Calculated properties

HSE06+D3(BJ) run on V2MoSe6 (C2/m) finished: computed Eg = 0.0 eV